rev-vdW-DF2//r2SCAN+rVV10 gives the etch step NF3(g) → F (on 1 Ti) + F (on 2 Ti) + NF (on 1 O), which frees NOF, with the surface's Ti-O and Ti-O parted (NF3 breaking its N-F bond) on unmodified anatase TiO2(101) (1.16 nm² supercell) (remark: not checked against measurements) an intrinsic barrier from the adsorbed state of 0.53 eV, a transition state energy with respect to the separated reactants of 0.24 eV, an Eb,rev of 3.92 eV and an overall activation energy, taken as the largest climb from any state to a later one of 0.53 eV.
ωB97M-V/SMD//B3LYP-D4 with no outer waters gives the TeO2F2²⁻ ion in water solution (sawhorse geometry, spin singlet) a Te charge in Knizia's intrinsic atomic orbital scheme of 1.99 e, a ⟨q_IAO⟩ of the F ligands of -0.77 e and an IAO atomic charge averaged over the oxo O atoms of -1.23 e.
rev-vdW-DF2//r2SCAN+rVV10 gives ZnEt2 adsorbed on GaN(0001), with H on three in four of the top Ga atoms (coverage 0.95 per nm², reacted: split into ZnC2H5 (on H) and C2H5 (on Ga), 1 Zn-C bond opened) (remark: not checked against measurements; the slab has an unscreened polarization field; other products may be lower) an energy of reactive adsorption from the gas phase, negative for exothermic adsorption of -1.89 eV.
HSE06 on r2SCAN geometries predicts that an In atom (bonded to 6 O; 3.85 Å from the defect) at an O vacancy holding one H (charge +1; as H on metal; the missing O was bonded to 4 In; nearest metals In at 2.2 Å, In at 2.3 Å, In at 2.3 Å, In at 2.6 Å and In at 3.9 Å) in non-crystalline In2O3 (remark: such values missed their lab check, which had only other elements; a learned potential made the glass) has a ¹¹⁵In quadrupolar coupling constant C_Q of 185 MHz.
binary-encounter-Bethe (BEB) theory on G0W0 levels//ωB97X-D3(BJ) gives gaseous CHBr (name: bromomethylene) (remark: not checked against measurements; a ground state's spin is unsure) a position of the maximum in the electron ionisation cross-section of 65 eV.
r2SCAN+rVV10 predicts that the band of the antisymmetric deformation of CH3 bonded to Ga (mixed with the antisymmetric deformation of CH3 bonded to Ir; 4 modes per cell) at the reacting site after the step GaMe3 → GaMe2* + Me* on bare Ir(111) (1.0 nm² cell) (remark: such values missed their lab check in r2SCAN+rVV10; the product may have lower forms) has a lowest harmonic frequency in the band of 1405 1/cm and a max. harmonic freq. in the band of 1434 1/cm.
r²SCAN predicts that an O dopant on a N site neighboring a N vacancy (O_N–V_N) in β-trisilicon tetranitride (N sites: CN = 3 to Si, d_avg = 1.73 Å, and CN = 3 to Si, d_avg = 1.74 Å, M = 1 μB (q = -1), 0 μB (q = -2)) (remark: this method missed its lab check) has an E(-/2-) - E_VBM of 3.61 eV and an E_CBM - E(-/2-) of 1.38 eV.
DD-PBE0 on r2SCAN geometries gives interstitial Rh in amorphous Nb2O5 (lowest-energy site per supercell, averaged over supercells) (remark: not checked against measurements; a learned potential made the glass) an E(3+/+) - E_VBM of 2.96 eV and an E(+/-) - E_VBM of 3.71 eV.
binary-encounter-Bethe (BEB) theory on G0W0 levels//ωB97X-D3(BJ) predicts that gaseous In(O2CH)3 (name: tris(formato)indium) (remark: not checked against measurements) has an ionization rate constant Kiz for Maxwellian electrons at Te = 2 eV of 1.7e-16 m³/s, an ionization rate constant Kiz for Maxwellian electrons at Te = 3 eV of 1.9e-15 m³/s, an ionization rate constant Kiz for Maxwellian electrons at Te = 5 eV of 1.6e-14 m³/s and an ionization rate constant Kiz for Maxwellian electrons at Te = 10 eV of 9.8e-14 m³/s.
r2SCAN+rVV10 gives the reaction WF6 → WF5* + F* (dissociative adsorption) on bare RuO2(110) (1.18 nm² cell) (remark: not checked against measurements; r2SCAN+rVV10's magnetism here may be an artefact) an adsorption energy before reaction (negative if bound) of -1.49 eV, a reaction energy from separated reactants to product of -1.89 eV and a product energy referenced to the separated reactants, at the energetically preferred site found of -2.29 eV.
r2SCAN ΔSCF on r2SCAN+rVV10 geometries gives an F atom (bonded to W; one of 2 alike) of intact adsorbed WF6 on clean monoclinic HfO2(001) surface (surface coverage 0.95 nm⁻²) (remark: its lab check passed, but had no case like this; the surface is metastable, as it has a lower form; at best metastable, as a reacted form is lower; a bond of the surface opens; less sure, as electrons probably drifted into a level that the hole pulls down) a F 1s core-level binding energy (CLBE, from the surface's pre-adsorption vacuum level, aligned to one measured peak) of 691.99 eV.
RPBE on rescaled r2SCAN geometries gives N trapped at a vacancy of Al in NbAl3 [I4/mmm] (the lowest of the inequivalent Al sites, N next to 3 Al and 2 Nb) (remark: not checked against measurements) an interstitial N–vacancy binding energy without zero-point correction (positive = attractive) of 1.26 eV and a zero-point-corrected vacancy binding energy E_bind of interstitial N (ZPE from r2SCAN, positive when binding is favorable) of 1.26 eV.
ωB97M-V/SMD//B3LYP-D4 predicts that the first transition state in the aqueous cleavage of the Sn-O bond of Sn(CH3)(OH)2-OSn(OH)2CH3 (a cluster model of a tin-oxo resist) by HF (3 further explicit waters, etchant at 1 mol/L, a path on which the metal first binds the new group; at this point: Sn-F forms) has a Sn-O Wiberg bond order (bond to the leaving group) of 0.46, a q_IAO(leaving O) of -0.88 e and a Sn-F Wiberg bond order (forming bond) of 0.10.
PBEsol on r2SCAN+rVV10 geometries gives a shorted capacitor of wurtzite AlN (0001) on Pt(111) and under Ti-ended TiN(111) (8 cation planes thick, fcc Pt and rock-salt TiN strained to fit the film, abrupt single-domain model, polarized toward the top interface) (remark: not checked against measurements; an electrode reconstructed) an electric field across the film thickness (negative when opposing the polarisation) of -4.6 MV/cm.
HSE predicts that P_Mo in free-standing monolayer 2H-MoS2 (remark: not checked against measurements) has a formation energy when neutral (from black P and bcc Mo) of 5.62 eV.
HSE06 + one-dimensional multiphonon theory predicts that a N dopant on an O site neighboring a Ga vacancy (N_O–V_Ga) in β-gallia (4 O around the Ga site (mean 1.84 Å) and 3 Ga around the O site (mean 1.87 Å), M = 1 μ_B for charge -1, 0 μ_B for charge -2, charge -1 in its metastable form) (remark: one charge is never the lowest (negative U); such values missed their lab check badly, and real capture can be far faster) has a direct multiphonon electron capture cross-section at room temperature, charge state -1 of 3.6e-17 cm², a direct multiphonon electron capture cross-section at 150 K, charge state -1 of 1.5e-17 cm², a direct multiphonon electron capture cross-section at 450 K, charge state -1 of 5e-17 cm², a direct multiphonon rate coefficient for electron capture at room temperature into the defect with initial charge q = -1 of 8.2e-10 cm³/s and a thermal activation energy of σn near 300 K, electron capture at q = -1 of 0.03 eV.